First-principles data

AlSiSe [R-3m, no. 166] by r2SCAN+rVV10 => calculated density 3.17 g/cc, E_hull (compound itself excluded from the hull) -18 meV per atom, cohesive energy (E_coh) 4.33 eV per atom
Cu3Pt2GaIr6S16 [I-42m, no. 121] by hybrid DFT (HSE06) => heat of formation -0.58 eV per atom